Simulation summary

At the SevenNet-l3i5 (machine-learned potential) level, GeBi2Se4 (space group I-4m2) shows a formation energy per atom of -0.25 eV/atom. At the BLYP level, Mo2GaC (space group R3m) (remark: doubtful: it includes the strain energy of another functional's geometry) shows a formation energy per atom of -0.08 eV/atom.